Mn1 O4 Pd1 (C2/m) | rVV10 (remark: not the ground state) | atomic volume 11 Å³/atom
Pd4Ag3 (C2/m) | PET-OMAD-S (machine-learned potential) | atomic volume 15 Å³/atom
Hf4Ta4Mn3Ru5 (P-43m) | DFT (PBEsol) | atomic volume 15 Å³/atom
Al1 Ga3 N4 (Cm) | DFT (PBEsol) | atomic volume 11 Å³/atom
As4 Ni1 Pd1 Sr2 (Pm) | MACE-MPA-0 (machine-learned potential) | atomic volume 21 Å³/atom
Au3Cu2 (P-3m1) | DFT (r2SCAN) | atomic volume 17 Å³/atom
Ag1 B1 C4 N4 (P4̄3m) | DFT (r2SCAN) | atomic volume 19 Å³/atom
ThZrTiO6 (Cm) | DFT (PBEsol) | atomic volume 14 Å³/atom
Ge1 Ir1 Ti1 (Pnma) | DFT (r2SCAN) | atomic volume 15 Å³/atom
C6 N6 Pt1 Rb2 (P3̄1m) | SevenNet-l3i5+D3(BJ) (machine-learned potential) | atomic volume 23 Å³/atom
Ba1 Bi1 Br1 Ca1 (R3̄m) | DFT (PBEsol) | atomic volume 38 Å³/atom
Fe5 Ga1 Sn2 (Cmmm) | DFT (PBEsol) | atomic volume 14 Å³/atom
Co1 Ge1 Mn2 (F4̄3m) | DFT (r2SCAN) | atomic volume 13 Å³/atom
Cs1 Te1 (Pbam) | PET-OMat-S+D3(BJ) (machine-learned potential) | atomic volume 44 Å³/atom
S1 Te1 W1 (Pmma) | rVV10 | atomic volume 23 Å³/atom
Ag1 Au6 In3 (P2₁/m) | DFT (r2SCAN) | atomic volume 20 Å³/atom
Au1 Pt1 W1 (P4/nmm) | DFT (r2SCAN) | atomic volume 16 Å³/atom
Cs2PtNiH6 (P-3m1) | DFT (PBEsol) | atomic volume 16 Å³/atom
Al2 Ge1 O6 Si1 (P31m) | DFT (LDA) | atomic volume 11 Å³/atom
Cd2 O1 Zr4 (P1̄) | HSE12s | atomic volume 19 Å³/atom
Ta2Al (I41/amd) | r2SCAN+SOC | atomic volume 17 Å³/atom
LaY3Ag2 (P4/mmm) | MACE-MPA-0 (machine-learned potential) | atomic volume 28 Å³/atom
Pb5S3Se2 (I4/mmm) | hybrid DFT (HSE06) | atomic volume 28 Å³/atom
Al1 Ni3 Te4 (I4̄2m) | DFT (r2SCAN) | atomic volume 24 Å³/atom
TaNbC (Pmc21) | hybrid DFT (HSE06) | atomic volume 14 Å³/atom
Al1 As3 Ga1 In2 P1 (Fmm2) | DFT (PBEsol) | atomic volume 25 Å³/atom
Fe3 La1 Ta2 (P4/mmm) | PET-OMat-S (machine-learned potential) | atomic volume 16 Å³/atom
K1 Li2 Sb1 Se4 (I4̄2m) | hybrid DFT (HSE06) | atomic volume 28 Å³/atom
B2 OsAl | DFT (r2SCAN) | atomic volume 13 Å³/atom
Ta4V4GaGe3 (P2/m) | PET-OMat-S (machine-learned potential) | atomic volume 15 Å³/atom
Ge3 Sn5 (I4̄2m) | GFN1-xTB (tight binding) | atomic volume 30 Å³/atom
Co3 Cr1 S4 (P4̄3m) | DFT (r2SCAN) | atomic volume 16 Å³/atom